DFT results

Within r2SCAN meta-GGA, the (131) surface of Mn3GaN (Cmcm) is found to have a surface energy of 1.33 J/m2.
Within r2SCAN+rVV10, a (110)-oriented surface of zinc-blende manganese telluride is found to have a surface energy of 0.51 J/m2.
The (101) surface of SnGe (Pmma) was studied in r2SCAN meta-GGA, where its surface energy equals 0.58 J/m2.
A (21-1)-oriented surface of monoclinic PdGeO4 (P21/c) was studied in r2SCAN meta-GGA (remark: may be polar), where its surface energy equals 1.61 J/m2.
A (22-1)-oriented surface of monoclinic Fe7Ge (C2/m) was studied in r2SCAN+rVV10, where its surface energy equals 2.57 J/m2.
Within r2SCAN meta-GGA, the (01-12) surface of ZrNb3Fe8 (P-3m1) is found to have a surface energy of 2.63 J/m2.
A (001)-oriented surface of tetragonal Li15Mn4O(PO4)3P4 (P-42m) was studied in r2SCAN meta-GGA (remark: perhaps lowered by a distortion), where its surface energy equals 1.49 J/m2.
A (121)-oriented surface of orthorhombic Sc3Co4Pd2In2Sn (Immm) was studied in r2SCAN meta-GGA, where its surface energy equals 1.71 J/m2.
Within r2SCAN meta-GGA, a (101)-oriented surface of tetragonal Mn4OsIr2Ga (I4/mmm) is found to have a surface energy of 1.98 J/m2.
Within r2SCAN+U, a (100)-oriented surface of orthorhombic BiMnO(BO3) (Pnma) is found to have a surface energy of 0.65 J/m2.
A (2-1-12)-oriented surface of trigonal PtAs2O6 (P-31m) was studied in r2SCAN meta-GGA (remark: perhaps lowered by a distortion), where its surface energy equals 0.72 J/m2.
Within r2SCAN meta-GGA, the (211) surface of Ti7Mn8Sn5 (P4/m) is found to have a surface energy of 1.42 J/m2.
A (110)-oriented surface of tetragonal LuCoC (P4/mmm) was studied in r2SCAN meta-GGA, where its surface energy equals 1.40 J/m2.
Within r2SCAN meta-GGA, a (010)-oriented surface of orthorhombic CdGa2Sb2Te (Imm2) is found to have a surface energy of 0.36 J/m2.
A (210)-oriented surface of tetragonal Tl2RaGeTe4 (P-421c) was studied in r2SCAN meta-GGA (remark: perhaps lowered by a distortion), where its surface energy equals 0.23 J/m2.
A (0001)-oriented surface of rhombohedral Bi3InIr4O14 (R-3m) was studied in r2SCAN meta-GGA, where its surface energy equals 1.40 J/m2.
Within r2SCAN meta-GGA, a (311)-oriented surface of cubic ordered Zr0.5Ti0.5Mn (Fm-3m) (remark: perhaps lowered by a distortion) is found to have a surface energy of 1.59 J/m2.
The (110) surface of Mn2CuAl (P4/mmm) was studied in r2SCAN meta-GGA, where its surface energy equals 1.59 J/m2.
Within r2SCAN meta-GGA, the (121) surface of Ag2TaSbO6 (Imm2) (remark: may be polar) is found to have a surface energy of 1.09 J/m2.
Within r2SCAN meta-GGA, the (110) surface of LiRh2Al (Fm-3m) is found to have a surface energy of 1.93 J/m2.
Within r2SCAN+rVV10, a (10-11)-oriented surface of rhombohedral Zn2ScAlS5 (R3m) is found to have a surface energy of 0.61 J/m2.
A (201)-oriented surface of tetragonal LiFe2Ga4 (P4/mmm) was studied in r2SCAN meta-GGA, where its surface energy equals 1.23 J/m2.
The (001) surface of FeCo5Ga6 (Immm) was studied in r2SCAN meta-GGA, where its surface energy equals 1.54 J/m2.
The (001) surface of Ni3Bi2S2 (C2/m) (no spin) was studied in r2SCAN meta-GGA, where its surface energy equals 0.25 J/m2.